Calculated properties

* MoO$_2$Br* dissociation to MoOBr* + O* over the hexagonal MoSi$_2$(10-11) surface with Si termination: RPBE//rev-vdW-DF2 (remark: no saddle, as the path falls straight to the products) E$_a$ along the proposed path (from the adsorbed reactant) 0.97 eV
* bond-breaking step SiH$_4$* → SiH$_3$* + H* on chlorine-precovered rhodium (111), 4.0 Cl nm⁻², surface cell area 1.01 nm²: RPBE//rev-vdW-DF2 (remark: an adsorbed state may be short-lived; it may split as it lands; no saddle was found on the path; further bonds break past the saddle; the reactant is unbound in this method, so this means little) E$_a$ along the proposed path (from the adsorbed reactant) 0.08 eV
* Al(CH$_3$)$_2$* → Al(CH$_3$)* + CH$_3$* on Al-terminated Al$_3$Ta(110): r2SCAN+rVV10//rev-vdW-DF2 (remark: the same calculation in rev-vdW-DF2 missed its lab check; no saddle was found on the path; the top lies below the separated reactants or products) E$_a$ along the proposed path (from the adsorbed reactant) 0.12 eV
* Rh(CH$_2$CHCH$_2$)$_3$(ads) → Rh(CH$_2$CHCH$_2$)$_2$(ads) + CH$_2$CHCH$_2$(ads) on RhSi(011) with Si termination, MnP structure type, axes b < a < c: rev-vdW-DF2 (remark: this method missed its lab check; no saddle, and the path may rise further) E$_a$ along the proposed path (from the adsorbed reactant) 0.27 eV, apparent activation energy along the proposed path, relative to the reactant in the gas phase -1.01 eV
* the reaction NO* → N* + O* on Al-terminated γ-TiAl(110): r2SCAN+rVV10//rev-vdW-DF2 (remark: the same calculation in rev-vdW-DF2 missed its lab check; no saddle was found on the path; the slab's lower magnetic state isn't used) E$_a$ along the proposed path (from the adsorbed reactant) 0.00 eV
* AlHI$_2$* → AlI$_2$* + H* on Mo(110): optB88-vdW//rev-vdW-DF2 (remark: the same calculation in rev-vdW-DF2 missed its lab check; a bond is so stretched that an adsorbate may be little more than its pieces; no saddle, as the path falls straight to the products; a reactant or product has no intact minimum; further bonds break past the saddle) E$_a$ along the proposed path (from the adsorbed reactant) 0.14 eV
* the reaction NbF3* → NbF2* + F* on Si-terminated NbSi2(10-12): r2SCAN+rVV10//rev-vdW-DF2 (remark: the same calculation in rev-vdW-DF2 missed its lab check; the surface itself rearranges; no saddle, as the path falls straight to the products) E$_a$ along the proposed path (from the adsorbed reactant) 0.22 eV
* W(CH$_3$)$_4$(ads) → W(CH$_3$)$_3$(ads) + CH$_3$(ads) on Si-terminated t-WSi$_2$(112): RPBE//rev-vdW-DF2 (remark: no saddle, as the path falls straight to the products) E$_a$ along the proposed path (from the adsorbed reactant) 0.02 eV
* the reaction Al(C2H5)2Cl* → Al(C2H5)2* + Cl* on Al/Ni-terminated NiAl(110): optB88-vdW//rev-vdW-DF2 (remark: the same calculation in rev-vdW-DF2 missed its lab check; no saddle was found on the path; the top lies below the separated reactants or products) E$_a$ along the proposed path (from the adsorbed reactant) 0.23 eV, apparent activation energy along the proposed path, relative to the reactant in the gas phase -1.18 eV
* reaction AlCpI2* → AlCpI* + I* on Al/Rh-terminated RhAl(110): RPBE//rev-vdW-DF2 (remark: the barrier may be far too high, as the path may not begin at the reactant's lowest pose; no saddle, as the path falls straight to the products; further bonds break past the saddle; the top lies below the separated reactants or products) E$_a$ along the proposed path (from the adsorbed reactant) -0.06 eV, apparent activation energy along the proposed path, relative to the reactant in the gas phase -1.04 eV
* decomposition of adsorbed CHCCCHCC to adsorbed CCCHCC and adsorbed CH on the Ru(10-11) surface: optB88-vdW//rev-vdW-DF2 (remark: the same calculation in rev-vdW-DF2 missed its lab check; no saddle, as the path falls straight to the products) E$_a$ along the proposed path (from the adsorbed reactant) 1.12 eV
* the reaction SiFI* → SiF* + I* on Si/Ti-terminated C54-TiSi2(131) (axes a < b < c): rev-vdW-DF2 (remark: this method missed its lab check; no saddle was found on the path) E$_a$ along the proposed path (from the adsorbed reactant) 0.08 eV
* Ti(NH)I$_2$(a) → Ti(NH)I(a) + I(a) on TiN(100)-N/Ti: RPBE//rev-vdW-DF2 (remark: no saddle was found on the path) E$_a$ along the proposed path (from the adsorbed reactant) 0.80 eV
* elementary step AlI$_3$* + * → AlI$_2$* + I* on θ-CuAl$_2$(001) with Al termination: RPBE//rev-vdW-DF2 (remark: an earlier saddle may be higher; no saddle was found on the path) E$_a$ along the proposed path (from the adsorbed reactant) 0.25 eV, apparent activation energy along the proposed path, relative to the reactant in the gas phase -1.04 eV
* the reaction AlCpI2* → AlCpI* + I* on Al/Ir-terminated IrAl(110): rev-vdW-DF2 (remark: this method missed its lab check; no saddle was found on the path) E$_a$ along the proposed path (from the adsorbed reactant) 0.25 eV, apparent activation energy along the proposed path, relative to the reactant in the gas phase -3.40 eV
* scission of CH$_3$CCH* into CH$_2$CCH* and H* on the (011) face of PtSi terminated by Si (axes b < a < c): r2SCAN+rVV10//rev-vdW-DF2 (remark: the same calculation in rev-vdW-DF2 missed its lab check; no saddle, as the path falls straight to the products) E$_a$ along the proposed path (from the adsorbed reactant) 1.54 eV, apparent activation energy along the proposed path, relative to the reactant in the gas phase -1.00 eV